According to DFT-r2SCAN, Rh5Al2As (Pbam, no. 55) has a mean Bader charge (Rh) of -0.85 e, a mean Bader charge (Al) of 2.03 e and a mean Bader charge (As) of 0.20 e. According to r²SCAN+U, Fe2Al4Si5O18 (Cccm, no. 66) has a mean Bader charge (Fe) of 1.53 e, a mean Bader charge (Al) of 2.59 e, a mean Bader charge (Si) of 3.35 e and a mean Bader charge (O) of -1.67 e. At the DFT-r2SCAN level, MgPaSbO6 (P-31c, no. 163) shows a mean Bader charge (Mg) of 1.76 e, a mean Bader charge (Pa) of 3.09 e, a mean Bader charge (Sb) of 3.08 e and a mean Bader charge (O) of -1.32 e. According to r²SCAN+U, titanium(IV) sulfite (P21/c, no. 14) has a mean Bader charge (Ti) of 2.46 e, a mean Bader charge (S) of 2.70 e and a mean Bader charge (O) of -1.31 e.